Formula; Space group; Theory; Remark; Energy of mixing from GeTe and GeSe in the Fm-3m structure [meV/atom]
tetragonal ordered GeTe0.5Se0.5; #123; rev-vdW-DF2; doubtful; 32.51